Computed values

We ran harmonic transition-state theory on r2SCAN+rVV10//rev-vdW-DF2 on the elementary step Ta(CH3)2NCl2* → Ta(CH3)2Cl2* + N* over the nitrogen-terminated (10-11) facet of ε-phase TaN (remark: the same calculation in rev-vdW-DF2 missed its lab check on barriers; a lower path, on which other bonds change too, may exist; the barrier may be too low, as DFT didn't follow the whole path) and found that its log10 k_f(200 °C) in s⁻¹ is -5.1, its log10 k_f(300 °C) in s⁻¹ is -2.0, its log10 k_f(400 °C) in s⁻¹ is 0.2 and its base-10 logarithm of the per-site reverse rate constant in s⁻¹ at 300 °C and unit coverages is 2.2.
When isolated Ir(ads) on biaxially strained Mo(110) (ε = −3%, compressive) is calculated with DFT (PBEsol) (remark: not checked against measurements), the adatom migration barrier for hopping in the most favorable direction is 0.848 eV.
When the aluminum–barium neutral-atom pair in isolation (head-on impact, CM-frame energies, lowest electronic state obtained) is calculated with scalar-relativistic Hartree-Fock (remark: not checked against measurements), the closest-approach distance at 1 eV is 2.456 Å, the closest-approach distance at 3 eV is 2.195 Å, the closest-approach distance at 10 eV is 1.817 Å, the closest-approach distance at 30 eV is 1.477 Å, the closest-approach distance at 100 eV is 1.110 Å and the closest-approach distance at 300 eV is 0.807 Å.
We ran RPBE//rev-vdW-DF2 on PF3/Ru(0001) (remark: the same calculation in rev-vdW-DF2 missed its lab check) and found that its E_ads (negative if bound) is -1.21 eV and its formation energy w.r.t. HF(g) + PH3(g) + H2(g) is -2.22 eV.
We ran r2SCAN meta-GGA on the mixed threading dislocation in gallium nitride (#186) (b = 1/3⟨11-23⟩, line direction [0001], slip plane (1-100), lowest-energy core found, dislocation dipole with 17 Å core separation) (remark: the same calculation in HSE06 missed its lab check) and found that its HOMO position above bulk E_v, bulk bandgap 2.37 eV is 0.50 eV and its lowest unoccupied state above the bulk valence band maximum, for a bulk band gap of 2.37 eV is 1.98 eV.
We ran RPBE//r2SCAN+rVV10 on the reaction O-H* + O-SiH2(NHtBu)* → (O)2SiH2* + tBuNH2 (later ligand exchange; following O-H* + SiH2(NHtBu)2 → O-SiH2(NHtBu)* + tBuNH2; the grafted Si is bonded to one O of the surface) on a-InGaZnO4 with 6.9 OH/nm² (cell cross-section 1.16 nm² parallel to the surface) (remark: not checked against measurements; one patch of a glass that a learned potential made) and found that its energy of reaction to the separated products, best of the sites examined is -0.49 eV.
We ran r2SCAN+rVV10 on the reaction MoF6 → MoF5* + F* at a full inhibitor layer of trimethoxy(propyl)silane (bound by Si(nPr)(OMe)3 + H* → SiC5H13O2* + CH4O; 2.8 per nm²) on a-SiO2 (4.1 OH/nm²) (cell footprint 1.45 nm²) (remark: an inhibitor lifts off the surface, over an unknown barrier; an unconfirmed saddle; includes a rearrangement of the surface; one patch of a glass that a learned potential made; the slab has a lower form) and found that its r‡(Mo–O) for the reacting atoms is 2.28 Å, its r‡(F–Si) for the reacting atoms is 2.16 Å, its r‡(Mo–F) for the reacting atoms is 1.96 Å and its r‡(O–Si) for the reacting atoms is 1.75 Å.
When the fragmentation of adsorbed CHCC into CH and C2 adspecies on Al-terminated Al3Ta(110) is calculated with harmonic transition-state theory on RPBE//rev-vdW-DF2, the log10 k_f(200 °C) in s⁻¹ is -8.1, the log10 k_f(300 °C) in s⁻¹ is -4.4, the log10 k_f(400 °C) in s⁻¹ is -1.7 and the base-10 logarithm of the per-site reverse rate constant in s⁻¹ at 300 °C and unit coverages is 7.4.
When B_Ge at the ESF on the (111) plane in germanium (#227) (net charge -1, measured from its energy on the bulk site) is calculated with r2SCAN (VASP) (remark: not checked against measurements), the segregation energy in a cubic-stacked layer 1.2 Å from the fault centre is 0.024 eV, the site energy ΔE in a hexagonal (ABA) stacking environment, 2.0 Å from the central plane of the planar defect is 0.071 eV, the site energy ΔE in a hexagonal (ABA) stacking environment, 4.5 Å from the central plane of the planar defect is 0.072 eV, the segregation energy in a cubic-stacked layer 5.3 Å from the fault centre is 0.020 eV and the segregation energy in a cubic-stacked layer 8.6 Å from the fault centre is -0.004 eV.
We ran transition-state theory on CCSD(T)//PBE0-D3(BJ) on the gas-phase reaction SeEt2 → SeHEt + C2H4 (remark: not checked against measurements) and found that its lg(k∞/s⁻¹) at T = 200 °C is -14.1, its lg(k∞/s⁻¹) at T = 300 °C is -9.2 and its lg(k∞/s⁻¹) at T = 400 °C is -5.7.
We ran r2SCAN+rVV10 on rescaled rev-vdW-DF2 geometries on a layer of atomic O on the Ni-terminated δ-Ni2Si(100) surface (axes b < a < c, 9.6 O atoms/nm²) (remark: the same calculation in rev-vdW-DF2 missed its lab check on pure metals; the clean slab may be magnetic; metastable, as a structure with another adatom moved lies lower) and found that its mean adsorption energy per O atom (O taken from gaseous H2O minus H2, negative if exothermic) is 0.07 eV.
We ran r2SCAN-D4//ωB97X-D3(BJ) on the Sn⁻ + NH2 channel in DEA to Sn(NH2) in the gas phase (remark: not checked against measurements) and found that its thermodynamic energy threshold E_thr at 0 K is 1.61 eV.
When a C atom (in C2H3O2; bonded to 2 O and C) of reacted acetic acid (split into C2H3O2 (on Hf) and H (on O)) on non-crystalline HfO2 carrying 6.7 fluorine atoms per nm² of surface (coverage = 0.84/nm2) is calculated with HSE06 ΔSCF on r2SCAN+rVV10 geometries (remark: its lab check passed, but had no case like this; one small patch, and a learned potential made the glass; the surface is metastable, as it has a lower form; other products may be lower; less sure, as electrons probably drifted into a level that the hole pulls down), the C 1s binding energy (referenced to the vacuum level of the adsorbate-free surface, calibrated to one measured line) is 295.04 eV.
We ran PBE0-D3(BJ)//ωB97X-D3(BJ) on the gas-phase ion-pair formation e⁻ + Ni(C2Me2)(CO)2 → Ni(CO)2⁻ + MeC≡CMe⁺ + e⁻ (C2Me2: 2-butyne) (remark: not checked against measurements; the double hybrid and the other functionals disagree) and found that its thermodynamic energy threshold E_thr at 0 K is 10.05 eV.
We ran PBE0-D3(BJ) on r2SCAN+rVV10 geometries on the reaction La-O + NH3 → La-NH2 + H-O of one molecule with one La-O bond in glassy LaAlO3 (at one 2.37 Å bond picked for a low product, with the attacked La bonded to 6 O, and the leaving O to 4 La at angles of 96°, 115° and 138° to the bond) (remark: the same calculation in r2SCAN+rVV10 missed its lab check on reaction energies; a learned potential made the glass; other bonds change too; the search is unsure in glasses with a metal; the attacked bond doesn't fully break) and found that its reaction energy ΔE referenced to the isolated molecule and the bare glass, negative if favorable is -0.88 eV.
When Ni GB diffusion in bcc W (along the Σ3(111)[1-10] STGB) is calculated with DFT (PBEsol) (remark: the same calculation in r2SCAN missed its lab check), the ΔE_seg (reference: most stable solute site in bulk W, negative = segregation favored) is -1.86 eV.
We ran ωB97M-V/SMD//B3LYP-D4 on the aqueous reaction H2O + Zn(OH)(OZn(OH)(H2O)2)(H2O)2 → Zn(OH)2(H2O)2 + Zn(OH)2(H2O)2 (undissociated solutes at 1 mol L⁻¹ in pure water, no explicit solvent molecules) (remark: checked against only a few measurements) and found that its change in Gibbs energy on reaction at 25 °C is 50.4 kJ mol⁻¹ and its Δ_rE (electronic) is 92.9 kJ mol⁻¹.
We ran optB88-vdW//rev-vdW-DF2 on OOH* → OH* + O* on Cu(111) (remark: the same calculation in rev-vdW-DF2 missed its lab check) and found that its transition-state energy relative to the adsorbed reactant is 0.00 eV.
When interstitial Fe in C (Fd-3m) (charge +1, 1 unpaired electron, no free-carrier scattering) is calculated with r2SCAN + T-matrix and Boltzmann transport (remark: this method missed its lab check on dopants that give free carriers; leaves out scattering by the defect's spin or reorientation), the lattice thermal conductivity κ_L (300 K, 1e17 defects/cm³) is 2310 W/(m K), the κ_lat(300 K) at a defect concentration of 1×10¹⁸ cm⁻³ is 2080 W/(m K), the lattice thermal conductivity (LTC) with 1 × 10^19 defects/cm^3 at T = 300 K is 1220 W/(m K) and the phononic thermal conductivity at 300 K with 1 × 10²⁰ defects per cubic centimeter is 404 W/(m K).
When a C atom (bonded to 3 C, and to Ti of the surface) of intact adsorbed Pt(MeCp)Me3 on pristine C54 TiSi2(001) (coverage = 0.64/nm2) is calculated with r2SCAN ΔSCF on r2SCAN+rVV10 geometries (remark: its lab check passed, but had no case like this; the thin slab distorts; the surface is metastable, as it has a lower form; partly dissociated, with a bond stretched by over 18%; at best metastable, as a reacted form is lower), the C 1s binding energy (referenced to the Fermi level, calibrated to one measured line) is 284.33 eV.
When gaseous SiF(SH) (name: fluoro(sulfanyl)silicon) is calculated with ωB97X-D3(BJ), the Hirshfeld charge q(Si) is 0.27 e, the Hirshfeld charge q(F) is -0.21 e and the net Hirshfeld charge on the hydrosulfide ligand is -0.07 e.
We ran rev-vdW-DF2 on Co(CO)3(NO) on the CO-modified CoSi2(111) slab (silicon termination, initial CO surface density 3.6 per nm²) (1.12 nm² of surface per periodic cell) and found that its max. Co-C bond length (adsorbate) is 1.80 Å, its length of the C–O bond in the adsorbed state is 1.15 Å, its length of the Co–N bond in the adsorbed state is 1.65 Å and its length of the N–O bond in the adsorbed state is 1.16 Å.
We ran r2SCAN+rVV10 on SiH(NMe2)3 adsorbed on bare AlN(10-10) (adsorbed as the whole molecule, 1.08 per square nanometre) (remark: at best metastable, as a reacted form is lower in r2SCAN+rVV10) and found that its sum of the net atomic Bader charges over the adsorbate is -0.12 e and its adsorption-induced vacuum level shift is -2.12 eV.
We ran HSE06//r2SCAN+rVV10 on the reaction OH(surface) + 1/2 Br2(g) → Br(surface) + 1/2 O2(g) + 1/2 H2(g) on hydroxylated bixbyite In2O3(111) (3.4 bridging OH nm⁻²) after exchange of 1.1 OH nm⁻² for Br (simulation cell with a 1.78 nm² cross-section parallel to the surface) (remark: not checked against measurements) and found that its mean reaction energy between zero coverage and this coverage is 0.83 eV.
When V_Al–V_Ca complex in Al-Ca compound Al4Ca (#139) is calculated with DFT (PBEsol) (remark: the same calculation in r2SCAN missed its lab check on diffusion in compounds), the effective E_f of the defect in stoichiometric material at 300 °C is 0.99 eV.
When interstitial H in amorphous In-Zn-O with an In/Zn atomic ratio of 1/2 (charge state q = +1, hydroxyl with r(O–In) = 2.10 Å, r(O–Zn) = 2.11, 2.43 Å and r(H···O) = 2.46 Å to the next O) is calculated with r2SCAN meta-GGA (remark: a learned potential made the glass; this method's wavenumbers just missed their lab check), the O-H stretching mode frequency (harmonic) is 3716 cm^-1, the R_O-H is 0.968 Å and the Bader charge of the hydrogen atom is 0.57 e.
We ran LAK on r2SCAN geometries on a Zn atom (bonded to 4 O; 3.30 Å from the defect) at an O vacancy holding one H (charge -1; as H on metal; the missing O was bonded to 1 Ga and 3 Zn; nearest metals Ga at 1.8 Å, Zn at 1.9 Å, Zn at 2.2 Å, Zn at 2.6 Å and Zn at 3.3 Å) in amorphous In-Ga-Zn oxide (In:Ga:Zn = 1:3:6) (remark: such values missed their lab check; a learned potential made the glass; metals trap two of the electrons, and in HSE06 such forms are almost never as stable as charge +1) and found that its QCC C_Q for Zn-67 is 15.4 MHz.
When As-site-doped InAs (F-43m) with 6.6×10²⁰ Se atoms per cm³ (3.7% of that sublattice) (ordered neutral dopants, r2SCAN+rVV10 lattice parameters of the pristine host, spin-orbit coupling neglected) is calculated with TASK on r2SCAN geometries (remark: not checked against measurements), the n/N_D is 1.
We ran rev-vdW-DF2//r2SCAN+rVV10 on the etch reaction AlF3(s) + 3 HI(g) → AlI3(g) + 3 HF(g) of bulk solid phase of AlF3 (R-3c) (remark: only r2SCAN+rVV10 has a lab check's verdict) and found that its energy change of the overall reaction per etched atom is 3.84 eV.
When bis(ethylcyclopentadienyl)ruthenium adsorbed on a full inhibitor layer of (dimethylamino)trimethylsilane (bound by SiMe3(NMe2) + H* → SiC3H9* + C2H7N; 2.7 per nm²) on native oxide of tungsten, modeled as amorphous WO3 with 4.1 OH per nm² (cell footprint 1.46 nm²) is calculated with transition-state theory on optB88-vdW//r2SCAN+rVV10 (remark: not checked against measurements; one patch of a glass that a learned potential made; with estimated vibrations), the Arrhenius activation energy E_a,des for desorption of the intact molecule, T = 250 °C is 0.77 eV, the common logarithm of k_des in s⁻¹ for the molecularly adsorbed species leaving intact at 150 °C is 9.1, the common logarithm of k_des in s⁻¹ for the molecularly adsorbed species leaving intact at 250 °C is 10.9 and the common logarithm of k_des in s⁻¹ for the molecularly adsorbed species leaving intact at 350 °C is 12.0.
We ran rev-vdW-DF2 on the surface reaction Al(N(CH3)2)2(ads) + RhCl(CO)2(ads) → Al(N(CH3)2)2Cl(ads) + Rh(CO)2(ads) on Al/Rh-terminated RhAl(110) (remark: this method missed its lab check) and found that its E_a relative to separately adsorbed reactants is 0.07 eV.
When intact adsorbed BCl3 on a-Al2O3 (7.2 OH/nm²) (coverage = 0.90/nm2) is calculated with r2SCAN on r2SCAN+rVV10 geometries (remark: one small patch, and a learned potential made the glass; the surface is metastable, as it has a lower form; a bond of the surface opens), the adsorbate-induced vacuum level shift relative to the adsorbate-free surface is 0.83 eV.